DFT results

h-magnesium oxide (P63/mmc), neutral Mg_i center, 32-atom cell, Mg-rich
functional: PBE
formation energy: 6.0 eV

Nb2CAl (R-3m), N_C center, 1 in 7
functional: PBE
lattice constant a: 3.122 Å
lattice constant c: 21.14 Å
mean distance from the doped site to its 6 nearest neighbours: 2.166 Å
change in volume per atom: -0.277 %